rev-vdW-DF2 run on cyclo[C(CCH)CHCHCHCH] adsorbed on Mo(110) (remark: this method missed its lab check) finished: formation energy referenced to gas-phase CH4 and H2 = 5.11 eV
optB88-vdW//rev-vdW-DF2 run on SiCl2OH on the Mo/Si-terminated (110) surface of tetragonal MoSi2 (remark: the same calculation in rev-vdW-DF2 missed its lab check; some starts fell apart, so it may be short-lived) finished: formation energy (gas-phase reference states: H2O, SiH4, HCl, H2) = -4.04 eV
DD-PBE0 run on O2_i molecule in a-In-Ga-Zn-O at an In:Ga:Zn atomic ratio of 10:1:1, at a site beside a void where it rests at charge 0 as a triplet O2 molecule, with O bonded to no metal, and O bonded to no metal, Fermi level at the conduction band minimum, against O2 gas (remark: a learned potential made the glass; not checked against measurements, and a related check on crystals missed; without dispersion; one site in one model; includes a lasting rearrangement of the glass) finished: defect formation energy E^f[X^q] for q = -2 = 0.10 eV
HISS run on O interstitial near the amorphous HfO2/amorphous InGaZnO4 interface, 1.8 Å into the amorphous HfO2 from interface 1, bonded to 3 Hf at charge +2, bonded to 1 Ga + 2 Hf + 1 In at charge -2, Fermi level at the VBM of amorphous InGaZnO4, against O2 molecules (remark: one site in one model; its depth differs with its charge; not checked against measurements) finished: E^f (q = -2) = 5.70 eV
HISS run on an O vacancy near the interface of monoclinic ZrO2(001) on amorphous SiO2, 4.9 Å into the amorphous SiO2 from interface 1, at a site bonded to 2 Si, Fermi level at the VBM of monoclinic ZrO2, against O2 molecules (remark: one site in one model; not checked against measurements) finished: E^f (q = +2) = 1.62 eV, E^f (q = +1) = 4.26 eV, E^f (q = 0) = 6.10 eV
HSE06 run on Cl_O in amorphous In-Ga-Zn-O (In:Ga:Zn = 1:3:6), at an O site originally bonded to Ga at 1.82 Å, Ga at 1.83 Å, Zn at 1.98 Å, Fermi level at the conduction band minimum, against ½Cl2 and ½O2 (remark: a learned potential made the glass; not checked against measurements; one site in one model) finished: defect formation energy E^f[X^q] for q = +1 = 3.09 eV
RPBE//rev-vdW-DF2 run on atomic B on Ir(211) (remark: the same calculation in rev-vdW-DF2 missed its lab check) finished: formation energy referenced to gas-phase BH3 and H2 = -1.94 eV
r²SCAN+rVV10//rev-vdW-DF2 run on Ta((CH3)3CN)(N(CH3)2) adsorbed on Al-terminated Al3Ta(110) (remark: the same calculation in rev-vdW-DF2 missed its lab check) finished: formation energy relative to Ta(s), CH4(g), NH3(g) and H2(g) = 3.50 eV